Calculated properties

Ru(0001), with a quarter layer of O in hcp hollows (2×2) versus amorphous SiO2 with 4.1 OH per nm², initial uptake of bis(cyclopentadienyl)ruthenium with no inhibitor, precursor gas at 10 Pa; transition-state theory on rev-vdW-DF2//r2SCAN+rVV10 (no better than guessing on published processes) (remark: this method missed its lab check on sticking probabilities; first steps on ideal surfaces, not a film's selectivity; one patch of a glass that a learned potential made; the slab has a lower form; this approach missed its lab check on selectivity; uptake on O-covered Ru may be too high); log10 of the uptake rate on O-covered Ru over that on SiO2 (150 °C) 18.1; log10 of the uptake rate on O-covered Ru over that on SiO2 (250 °C) 14.6; log10 of the uptake rate on O-covered Ru over that on SiO2 (350 °C) 12.1